Calculated properties

Within DFT-r2SCAN, the (0001) SrNi2Rh3 surface (P6/mmm) (outermost layer 3 Rh, subsurface SrNi2) is found to have an E_vac − EF of 5.10 eV.
Within DFT-r2SCAN, the (110) Mg3Ru2 surface (P4132) (outermost layer 2 Mg, subsurface Mg, 2 Mg and 2 Ru) is found to have an E_vac − EF of 3.50 eV.
Within DFT-r2SCAN, the (01-11) Li3PrBi2 surface (P-3m1) (outermost layer Li, subsurface Bi) is found to have an E_vac − EF of 3.54 eV.
Within DFT-r2SCAN, the (0001) surface of SnV2O6 (P-31m) (ending in half a plane of Sn over 3 O) is found to have an E_vac − EF of 5.03 eV.
the (0001) V5Ga2C3 surface (R-3m) (outermost layer Ga, subsurface V, C and V) was studied in DFT-r2SCAN, where its E_vac − EF equals 4.29 eV.
Within DFT-r2SCAN, the (111) Eu2AuGe3 surface (Fmmm) (outermost layer 2 Ge, subsurface 2 Eu) is found to have an E_vac − EF of 3.82 eV.
Within DFT-r2SCAN, the (110) Sr6Pt(CN2)2N3 surface (P21212) (outermost layer 2 Sr, subsurface N, C, Sr, N, 2 N, N, Sr, C, N, 2 Sr, Sr, N, Sr, N and 2 N) is found to have an E_vac − EF of 2.46 eV.
the (10-11) PrNi5 surface (P6/mmm) (outermost layer PrNi2, subsurface Ni) was studied in DFT-r2SCAN, where its E_vac − EF equals 3.32 eV.
the (001) Ta2Au surface (P42/mnm) (outermost layer 4 Ta, subsurface Ta6Au5) was studied in DFT-r2SCAN, where its E_vac − EF equals 3.95 eV.
Within DFT-r2SCAN, the (110) Ca2PdPtZn surface (Imm2) (outermost layer Ca, subsurface PdPt) is found to have an E_vac − EF of 2.41 eV.
the (101) Ta2Co2AlSb surface (I-42d) (outermost layer TaSb, subsurface Co and TaAl) was studied in DFT-r2SCAN, where its E_vac − EF equals 4.25 eV.
the (101) CuAuSn surface (I4/mmm) (outermost layer a half-occupied layer of Cu, subsurface Sn) was studied in DFT-r2SCAN, where its E_vac − EF equals 4.40 eV.
Within DFT-r2SCAN, the (110) GeSi64 surface (P-43m) (outermost layer a half-occupied layer of Si, subsurface GeSi16) is found to have an E_vac − EF of 5.09 eV.
Within DFT-r2SCAN, the (100) surface of Sc5Rh (C2/m) (ending in Sc over Sc and ScRh) is found to have an E_vac − EF of 3.08 eV.
the (111) Mg4Rh7P6 surface (Im-3m) (outermost layer 3 P, subsurface Mg4Rh6) was studied in DFT-r2SCAN, where its E_vac − EF equals 4.44 eV.
Within DFT-r2SCAN, the (10-11) CuSi64 surface (R-3m) (outermost layer 8 Si, subsurface 8 Si, 8 Si, 8 Si and Cu) is found to have an E_vac − EF of 4.68 eV.
Within DFT-r2SCAN, the (10-10) Y5Ir3 surface (P63/mcm) (outermost layer YIr, subsurface Y) is found to have an E_vac − EF of 3.09 eV.
Within DFT-r2SCAN, the (100) ErIrSi surface (Pnma) (outermost layer Ir, subsurface Si) is found to have an E_vac − EF of 5.08 eV.
Within DFT-r2SCAN, the (100) surface of Mg8AgZn2 (C2/m) (ending in half a plane of Mg over Mg and Ag) is found to have an E_vac − EF of 3.82 eV.
the (100) Ca8In3 surface (P-1) (outermost layer Ca, subsurface Ca and Ca2In2) was studied in DFT-r2SCAN, where its E_vac − EF equals 2.82 eV.
The (110) surface of Sr3Tl5 (Cmcm) (ending in Tl over Sr) was studied in DFT-r2SCAN, where its E_vac − EF equals 3.05 eV.
the (0001) ordered Sr0.5Ca0.5Au2 surface (P6/mmm) (outermost layer Sr, subsurface 2 Au) was studied in DFT-r2SCAN, where its E_vac − EF equals 2.68 eV.
Within DFT-r2SCAN, the (011) surface of La4PtAu3 (Pmm2) (ending in half a plane of Au over Au and La) is found to have an E_vac − EF of 3.40 eV.
Within DFT-r2SCAN, the (001) YbGa2Al2 surface (I4/mmm) (outermost layer a half-occupied layer of Yb, subsurface Ga) is found to have an E_vac − EF of 3.34 eV.